{"compound": "VNi5 intermetallic", "space_group": "Cmmm", "system": "(100) face, 5.2 Å film", "method": "r2SCAN", "⟨dNN⟩ [Å]": 2.405, "film thickness (nucleus to nucleus) [Å]": 3.518, "smallest interatomic separation [Å]": 2.372}
{"compound": "molybdenum cobalt nickel silicide (MoCoNi2Si5)", "space_group": "Imm2", "system": "(100) face, 3.8 Å film", "method": "r2SCAN", "⟨dNN⟩ [Å]": 2.257, "film thickness (nucleus to nucleus) [Å]": 2.692, "smallest interatomic separation [Å]": 2.191}
{"compound": "titanium niobium germanide (TiNbGe)", "space_group": "I4/mmm", "system": "(100) face, 11.2 Å film", "method": "r2SCAN", "⟨dNN⟩ [Å]": 2.628, "film thickness (nucleus to nucleus) [Å]": 9.765, "smallest interatomic separation [Å]": 2.577}
{"compound": "cesium tin mercury telluride (Cs2SnHg2Te4)", "space_group": "C2/m", "system": "(010) face, 9.4 Å film", "method": "HSE06", "⟨dNN⟩ [Å]": 2.989, "film thickness (nucleus to nucleus) [Å]": 7.869, "smallest interatomic separation [Å]": 2.627}
{"compound": "barium copper bismuth selenide (BaCuBiSe3)", "space_group": "P2_1/m", "system": "(010) face, 4.2 Å film", "method": "HSE06", "⟨dNN⟩ [Å]": 2.594, "film thickness (nucleus to nucleus) [Å]": 2.418, "smallest interatomic separation [Å]": 2.392}
{"compound": "La8PdSn2 intermetallic", "system": "(001) surface slab, about 13 Å thick (on the ordered crystal's own axes), with Ce for the outermost La", "method": "PBEsol", "⟨dNN⟩ [Å]": 3.089, "vertical distance between the top and bottom atoms [Å]": 11.50, "separation between a replacement atom and the closest atom in the rest of the thin film [Å]": 2.735}
{"compound": "low-temperature orthorhombic NaCN(001)", "space_group": "Pmmn", "system": "4.9 Å film", "method": "HSE06", "⟨dNN⟩ [Å]": 1.564, "film thickness (nucleus to nucleus) [Å]": 3.336, "smallest interatomic separation [Å]": 1.169}
{"compound": "bismuth tantalum oxide (BiTaO4)", "space_group": "Cm", "system": "(010) face, 7.9 Å film", "method": "HSE06", "⟨dNN⟩ [Å]": 1.932, "film thickness (nucleus to nucleus) [Å]": 6.474, "smallest interatomic separation [Å]": 1.806}
{"compound": "Au2Zn2In", "space_group": "I4/mmm", "system": "(101) surface, 10.7 Å film", "method": "r2SCAN", "⟨dNN⟩ [Å]": 2.627, "film thickness (nucleus to nucleus) [Å]": 9.199, "smallest interatomic separation [Å]": 2.551}
{"compound": "rhodium aluminum germanide (RhAl6Ge2)", "space_group": "P-62m", "system": "(10-10) face, 5.8 Å film", "method": "r2SCAN", "⟨dNN⟩ [Å]": 2.535, "film thickness (nucleus to nucleus) [Å]": 4.353, "smallest interatomic separation [Å]": 2.498}
{"compound": "YAsSe(010)", "space_group": "Pnma", "system": "5.8 Å film", "method": "PBEsol", "⟨dNN⟩ [Å]": 2.774, "film thickness (nucleus to nucleus) [Å]": 4.054, "smallest interatomic separation [Å]": 2.709}
{"compound": "calcium nickel oxide (CaNi2O5)", "space_group": "Pmmn", "system": "(100) face, 3.6 Å film", "method": "r2SCAN", "⟨dNN⟩ [Å]": 1.742, "film thickness (nucleus to nucleus) [Å]": 2.516, "smallest interatomic separation [Å]": 1.450}
{"compound": "BaMoSbO6(11-20)", "space_group": "P312", "system": "10.8 Å film", "method": "r2SCAN", "⟨dNN⟩ [Å]": 1.948, "film thickness (nucleus to nucleus) [Å]": 10.58, "smallest interatomic separation [Å]": 1.713}
{"compound": "InAu2SbBi2", "space_group": "R3m", "system": "(11-20) surface, 9.4 Å film", "method": "PBEsol", "⟨dNN⟩ [Å]": 2.815, "film thickness (nucleus to nucleus) [Å]": 7.305, "smallest interatomic separation [Å]": 2.737}
{"compound": "ytterbium ruthenium silicide (YbRu2Si2)", "space_group": "I4/mmm", "system": "(100) face, 4.1 Å film", "method": "r2SCAN", "⟨dNN⟩ [Å]": 2.453, "film thickness (nucleus to nucleus) [Å]": 2.145, "smallest interatomic separation [Å]": 2.319}
{"compound": "TiIrZn2 intermetallic", "space_group": "F-43m", "system": "(110) face, 8.6 Å film", "method": "r2SCAN", "⟨dNN⟩ [Å]": 2.571, "film thickness (nucleus to nucleus) [Å]": 7.261, "smallest interatomic separation [Å]": 2.530}
{"compound": "Mg5Ga4Al4 intermetallic", "space_group": "I4/m", "system": "(110) face, 7.7 Å film", "method": "r2SCAN", "⟨dNN⟩ [Å]": 2.666, "film thickness (nucleus to nucleus) [Å]": 6.122, "smallest interatomic separation [Å]": 2.563}
{"compound": "CaPtSn intermetallic", "space_group": "P-62m", "system": "(10-10) face, 19.1 Å film", "method": "r2SCAN", "⟨dNN⟩ [Å]": 2.843, "film thickness (nucleus to nucleus) [Å]": 17.82, "smallest interatomic separation [Å]": 2.681}
{"compound": "Sr2CuGe2", "space_group": "C2/m", "system": "(010) surface, 8.7 Å film", "method": "r2SCAN", "⟨dNN⟩ [Å]": 2.684, "film thickness (nucleus to nucleus) [Å]": 7.005, "smallest interatomic separation [Å]": 2.368}
{"compound": "ordered In0.5Ga0.5P0.5Sb0.5(11-20)", "space_group": "P3m1", "system": "8.4 Å film", "method": "PBEsol", "⟨dNN⟩ [Å]": 2.488, "film thickness (nucleus to nucleus) [Å]": 7.610, "smallest interatomic separation [Å]": 2.344}
{"compound": "Ti5V3C2N2(010)", "space_group": "Cm", "system": "3.4 Å film", "method": "r2SCAN", "⟨dNN⟩ [Å]": 1.981, "film thickness (nucleus to nucleus) [Å]": 2.743, "smallest interatomic separation [Å]": 1.946}
{"compound": "MgSO4(100)", "space_group": "I-4", "system": "5.2 Å film", "method": "HSE06", "⟨dNN⟩ [Å]": 1.549, "film thickness (nucleus to nucleus) [Å]": 3.033, "smallest interatomic separation [Å]": 1.455}
{"compound": "Co4Pt5Ni4 intermetallic", "space_group": "I4/m", "system": "(100) face, 9.4 Å film", "method": "r2SCAN", "⟨dNN⟩ [Å]": 2.495, "film thickness (nucleus to nucleus) [Å]": 8.919, "smallest interatomic separation [Å]": 2.403}
{"compound": "GaAl4N2P3", "space_group": "I-4m2", "system": "(100) surface, 7.2 Å film", "method": "r2SCAN", "⟨dNN⟩ [Å]": 2.051, "film thickness (nucleus to nucleus) [Å]": 6.081, "smallest interatomic separation [Å]": 1.861}
{"compound": "TaNb10", "space_group": "C2/m", "system": "(110) surface, 9.6 Å film", "method": "r2SCAN", "⟨dNN⟩ [Å]": 2.690, "film thickness (nucleus to nucleus) [Å]": 8.922, "smallest interatomic separation [Å]": 2.608}
{"compound": "AlGeTe3", "space_group": "Cmc2_1", "system": "nanosheet, 2 layers", "method": "r2SCAN+rVV10", "⟨dNN⟩ [Å]": 2.658, "vertical distance between the top and bottom atoms [Å]": 18.96, "mean spacing of neighbouring layers [Å]": 10.91}
{"compound": "HgTl4S2", "space_group": "P-1", "system": "(100) surface, 15.5 Å film", "method": "r2SCAN", "⟨dNN⟩ [Å]": 2.899, "film thickness (nucleus to nucleus) [Å]": 14.75, "smallest interatomic separation [Å]": 2.721}
{"compound": "strontium palladium antimonide (SrPd2Sb2)", "space_group": "P4/nmm", "system": "(100) face, 11.6 Å film", "method": "r2SCAN", "⟨dNN⟩ [Å]": 2.769, "film thickness (nucleus to nucleus) [Å]": 9.794, "smallest interatomic separation [Å]": 2.584}
{"compound": "Ba4In2O", "space_group": "I41/amd", "system": "(001) surface, 15.2 Å film", "method": "r2SCAN", "⟨dNN⟩ [Å]": 2.964, "film thickness (nucleus to nucleus) [Å]": 13.31, "smallest interatomic separation [Å]": 2.673}
{"compound": "ordered Hf1.5Zr0.5BiAs(11-20)", "space_group": "P3m1", "system": "9.8 Å film", "method": "r2SCAN", "⟨dNN⟩ [Å]": 2.669, "film thickness (nucleus to nucleus) [Å]": 8.662, "smallest interatomic separation [Å]": 2.540}
{"compound": "TiPdZnAl intermetallic", "space_group": "F-43m", "system": "(110) face, 10.9 Å film", "method": "r2SCAN", "⟨dNN⟩ [Å]": 2.592, "film thickness (nucleus to nucleus) [Å]": 9.663, "smallest interatomic separation [Å]": 2.492}
{"compound": "Hg3SSe2(010)", "space_group": "Cc", "system": "19.3 Å film", "method": "r2SCAN", "⟨dNN⟩ [Å]": 2.571, "film thickness (nucleus to nucleus) [Å]": 17.70, "smallest interatomic separation [Å]": 2.492}